{"compound": "wurtzite GaN", "space_group": "P63mc", "system": "Sn on Ga's site next to a vacancy of Ga, charge 0, spin 1, about Cs symmetry, nucleus: Ga with 4 N at 1.88 to 1.97 Å, 3.86 Å from the atom with the most spin", "method": "HSE06", "e²qQ/h for ⁶⁹Ga [MHz]": -22.5, "ηQ": 0.05, "site spin magnetisation (Voronoi-cell integration) [electrons]": -0.002, "spin-up minus spin-down s occupation in the atom's PAW sphere [electrons]": -0.001, "local p-channel spin population (PAW-sphere projection) [electrons]": -0.001, "atomic d spin population ρd (PAW sphere) [electrons]": 0.001}
{"compound": "beta-Ga2O3", "system": "calcium-on-gallium substitution next to a silicon-on-gallium substitution, charge +1, spin 1/2, on the Ga site with 4 O at a mean 1.84 Å and the Ga site with 6 O at a mean 2.00 Å, about C1 symmetry, nucleus: Ga with 4 O at 1.83 to 1.87 Å, 4.28 Å from the atom with the most spin", "method": "HSE06", "e²qQ/h for ⁶⁹Ga [MHz]": 17.9, "ηQ": 0.83, "site spin magnetisation (Voronoi-cell integration) [electrons]": 0.001, "local p-channel spin population (PAW-sphere projection) [electrons]": 0.001, "atomic d spin population ρd (PAW sphere) [electrons]": 0.001}